Simulation summary

Au4AgSn3 (No. 25), uniaxially strained by -1% along [001]
functional: DFT (r2SCAN)
first-shell Ag bond distance (max.): 2.835 Å
average transverse strain: 0.429 %

AgCu2AuSn2 (No. 107), shear strain of +3.6% between the [110] and [001] directions
functional: DFT (r2SCAN)
remark: doubtful: two programs disagree under PBEsol
first-shell Ag bond distance (max.): 3.316 Å

Ag2CdSiS4 (Pmn21), -0.8% biaxial strain in the (010) plane
functional: hybrid DFT (HSE06)
first-shell Ag bond distance (max.): 2.587 Å
strain perpendicular to the (010) plane: 0.909 %